Simulation summary

With r2SCAN with HSE06's shift, we obtain for amorphous Sn80Ga10In10 oxide (remark: a learned potential made the glass) a theoretical Tauc gap of 2.22 eV and a refractive index at 633 nm of 2.062. Calculations on amorphous Si67Al33 oxynitride with 65% N with r2SCAN+rVV10 (remark: a learned potential made the glass) yield a mass density (ρ) of 2.997 g/cc, a Young's modulus of 200 GPa, an avg. CN of cations of 4.10, an avg. bond length of 1.765 Å and a formation energy relative to the pure elements of -1.75 eV per atom. With r2SCAN meta-GGA, we obtain for a-HfTeOx (Hf:Te = 92:8) (remark: a learned potential made the glass) a static relative permittivity of 18.8. Calculations on amorphous ZrO2–TiO2–Al2O3 (62.6 mol% ZrO2, 25.7 mol% TiO2, 11.7 mol% Al2O3) with r2SCAN+rVV10 (remark: a learned potential made the glass) yield a mass density (ρ) of 4.719 g/cc, a Young's modulus of 125 GPa, an avg. CN of cations of 5.89, an avg. bond length of 2.033 Å and a formation energy relative to the pure elements of -3.49 eV per atom. With r2SCAN+rVV10, we obtain for amorphous Si57La37Y6 oxynitride with 19% N (remark: a learned potential made the glass) a mass density (ρ) of 4.422 g/cc, a Young's modulus of 82.2 GPa, an avg. CN of cations of 5.34, an avg. bond length of 2.143 Å and a formation energy relative to the pure elements of -2.98 eV per atom. With r2SCAN+rVV10, we obtain for amorphous aluminum silicon zirconium boron oxynitride (Al0.37Si0.34Zr0.15B0.14O1.004N0.494) (remark: a learned potential made the glass) a mass density (ρ) of 3.225 g/cc, a Young's modulus of 136 GPa, an avg. CN of cations of 4.26, an avg. bond length of 1.810 Å and a formation energy relative to the pure elements of -2.42 eV per atom. Calculations on a-Se0.5Te0.45Sb0.05 with r2SCAN+rVV10 (remark: a learned potential made the glass) yield a mass density (ρ) of 5.202 g/cc, a Young's modulus of 17.1 GPa, an average coordination number of 2.25, an avg. bond length of 2.631 Å and a formation energy relative to the pure elements of 0.0753 eV per atom. Calculations on a-Te0.47Se0.34Ge0.19 with r2SCAN+rVV10 (remark: a learned potential made the glass) yield a mass density (ρ) of 5.018 g/cc, a Young's modulus of 18.5 GPa, an average coordination number of 2.46, an avg. bond length of 2.570 Å and a formation energy relative to the pure elements of -0.0324 eV per atom. With r2SCAN+rVV10, we obtain for amorphous In73Si12Ga10Hf5 oxide (remark: a learned potential made the glass) a mass density (ρ) of 6.318 g/cc, a Young's modulus of 103 GPa, an avg. CN of cations of 5.34, an avg. bond length of 2.086 Å and a formation energy relative to the pure elements of -2.08 eV per atom. With r2SCAN meta-GGA, we obtain for a-Hf0.85Pb0.15Ox (remark: a learned potential made the glass) a static relative permittivity of 19.7. With r2SCAN with HSE06's shift, we obtain for a-In0.44Ga0.28Sn0.15Si0.13O1.64 (remark: a learned potential made the glass) a refractive index at 633 nm of 1.949. Calculations on a-Mg0.29Zn0.29Ga0.23Hf0.19O1.3 with r2SCAN meta-GGA (remark: a learned potential made the glass) yield a static relative permittivity of 13.3. With r2SCAN with HSE06's shift, we obtain for amorphous zirconium hafnium silicon oxynitride (Zr0.81Hf0.14Si0.05O1.455N0.364) (remark: a learned potential made the glass) a theoretical Tauc gap of 3.74 eV and a refractive index at 633 nm of 2.321. With r2SCAN with HSE06's shift, we obtain for amorphous silicon lanthanum oxynitride (Si0.67La0.33O0.937N0.599) (remark: a learned potential made the glass) a refractive index at 633 nm of 1.928. Calculations on a-In0.73Ge0.14Al0.13O1.57 with r2SCAN+rVV10 (remark: a learned potential made the glass) yield a mass density (ρ) of 6.233 g/cc, a Young's modulus of 107 GPa, an avg. CN of cations of 5.46, an avg. bond length of 2.086 Å and a formation energy relative to the pure elements of -1.97 eV per atom. Calculations on amorphous aluminum boron oxynitride (Al0.57B0.43O0.965N0.357) with r2SCAN+rVV10 (remark: a learned potential made the glass) yield a mass density (ρ) of 2.696 g/cc, a Young's modulus of 133 GPa, an avg. CN of cations of 3.84, an avg. bond length of 1.695 Å and a formation energy relative to the pure elements of -2.39 eV per atom.